First-principles data

Q: What does revPBE give for NaLaSn<sub>2</sub>O<sub>6</sub> (Fm-3m) (remark: doubtful: it includes the strain energy of another functional's geometry)?
A: The ΔH<sub>f</sub> is -1.8 eV atom⁻¹.

Q: What does MACE-MPA-0+D3(BJ) (machine-learned potential) give for InGa<sub>2</sub>AlO<sub>6</sub> (Cm)?
A: The ΔH<sub>f</sub> is -2.2 eV atom⁻¹.

Task: estimate the revPBE result for VHfCN (P4/mmm) (remark: doubtful: it includes the strain energy of another functional's geometry).
Answer: ΔH<sub>f</sub> -0.8 eV atom⁻¹

Task: estimate the PBEsol result for AuBiS<sub>2</sub> (P-6m2).
Answer: ΔH<sub>f</sub> -0.1 eV atom⁻¹

Task: estimate the LAK result for HfTiVN3 (I4mm) (remark: doubtful: it includes the strain energy of another functional's geometry).
Answer: ΔH<sub>f</sub> -1.6 eV atom⁻¹

Task: estimate the PBE result for NaLaTi<sub>2</sub>O<sub>6</sub> (P4/mmm) (remark: doubtful: it includes the strain energy of another functional's geometry).
Answer: ΔH<sub>f</sub> -3.0 eV atom⁻¹

Q: What does PBE give for CuAlCr<sub>4</sub>S<sub>8</sub> (F-43m)?
A: The ΔH<sub>f</sub> is -0.8 eV atom⁻¹.

Q: What does PBE give for wurtzite AlN (P63mc)?
A: The ΔH<sub>f</sub> is -1.4 eV atom⁻¹.
Measurements on AlN (P63mc) find a formation enthalpy of -318 kJ/mol, or -1.648 eV/atom (298.15 K).

Task: estimate the vdW-DF-C09 result for BiFeO<sub>3</sub> (R3m) (remark: doubtful: it includes the strain energy of another functional's geometry).
Answer: ΔH<sub>f</sub> -1.4 eV atom⁻¹

Task: estimate the PBEsol result for Au<sub>2</sub>In<sub>2</sub>SeS<sub>3</sub> (C2).
Answer: ΔH<sub>f</sub> -0.3 eV atom⁻¹

Q: What does SevenNet-l3i5 (machine-learned potential) give for SnGe<sub>7</sub> (Pmm2)?
A: The ΔH<sub>f</sub> is 0.0 eV atom⁻¹.

Q: What does PET-MAD-S 1.6 (machine-learned potential) give for PdTe2 (P63/mmc) (remark: doubtful: it includes the strain energy of another functional's geometry)?
A: The ΔH<sub>f</sub> is -0.2 eV atom⁻¹.
When PdTe2 (P-3m1) is measured, the formation enthalpy is -75.75 kJ/mol (298.15 K, solution calorimetry).

Task: estimate the revTPSS result for WPtS<sub>2</sub>Se<sub>2</sub> (C2/m) (remark: doubtful: it includes the strain energy of another functional's geometry).
Answer: ΔH<sub>f</sub> -0.2 eV atom⁻¹

Task: estimate the SCAN result for AlB2-type VB<sub>2</sub> (P6/mmm).
Answer: ΔH<sub>f</sub> -0.7 eV atom⁻¹
Experimentally, it has a formation enthalpy of -0.70394 eV/atom (298 K).

Q: What does LDA give for HfZr<sub>3</sub>O<sub>8</sub> (R-3m) (remark: doubtful: it includes the strain energy of another functional's geometry)?
A: The ΔH<sub>f</sub> is -4.0 eV atom⁻¹.

Q: What does vdW-DF-cx give for a sheet of VMoSe4?
A: The ΔH<sub>f</sub> is -0.6 eV atom⁻¹.

Q: What does SevenNet-0 (machine-learned potential) give for Au<sub>2</sub>NiSn<sub>3</sub> (R-3c)?
A: The ΔH<sub>f</sub> is -0.2 eV atom⁻¹.

Task: estimate the r²SCAN result for Sr3CaSi8 (R32).
Answer: ΔH<sub>f</sub> -0.4 eV atom⁻¹

Q: What does revTPSS give for PdPtSbBi (P3m1) (remark: doubtful: it includes the strain energy of another functional's geometry)?
A: The ΔH<sub>f</sub> is -0.3 eV atom⁻¹.

Task: estimate the LDA result for WSnSe<sub>4</sub> (Pmn2<sub>1</sub>).
Answer: ΔH<sub>f</sub> -0.3 eV atom⁻¹

Task: estimate the PBE result for ScSb<sub>3</sub>Se<sub>2</sub>Te<sub>4</sub> (Pm) (remark: doubtful: it includes the strain energy of another functional's geometry).
Answer: ΔH<sub>f</sub> -0.4 eV atom⁻¹

Task: estimate the rev-vdW-DF2 result for MgSn<sub>2</sub>GeO<sub>4</sub> (Cm).
Answer: ΔH<sub>f</sub> -1.7 eV atom⁻¹

Q: What does PBE give for TaMnSi (Ima2)?
A: The ΔH<sub>f</sub> is -0.6 eV atom⁻¹.

Task: estimate the PBE result for KLaNb<sub>2</sub>O<sub>6</sub> (P4/mmm).
Answer: ΔH<sub>f</sub> -2.8 eV atom⁻¹